Q: What does Boltzmann equation in r²SCAN give for LiLuO₂ (#141) (temperature: 300)?
A: The average phonon linewidth-to-frequency ratio at 300 K from the Boltzmann transport equation with r2SCAN is 22.7 %.

Q: What does r²SCAN+rVV10 give for Ca3Sb2Te2S4 (R-3m)?
A: The average phonon linewidth-to-frequency ratio at 300 K from the Boltzmann transport equation with r2SCAN is 2.1 %, the mean free path above which phonons carry half of the heat at 300 K (Boltzmann transport, r²SCAN) is 21.0 nm and the κL (avg., isotopically pure, 300 K, r2SCAN-BTE) is 2.41 W/(m K).

Q: What does Boltzmann equation in r²SCAN give for TbAgPo₂ (#19) (temperature: 300)?
A: The average phonon linewidth-to-frequency ratio at 300 K from the Boltzmann transport equation with r2SCAN is 8.4 %.

Task: estimate the Boltzmann equation in r²SCAN result for β-K2SO4-type Cs₂SeO₄ (#62) (temperature: 300).
Answer: average phonon linewidth-to-frequency ratio at 300 K from the Boltzmann transport equation with r2SCAN 23.9 %

Q: What does Boltzmann equation in r²SCAN give for Cs2HfCl6 (P-3m1)?
A: The average phonon linewidth-to-frequency ratio at 300 K from the Boltzmann transport equation with r2SCAN is 8.6 %.

Task: estimate the Boltzmann equation in r²SCAN result for Cs₂SrBeI₆ (#36) (temperature: 300).
Answer: average phonon linewidth-to-frequency ratio at 300 K from the Boltzmann transport equation with r2SCAN 8.9 %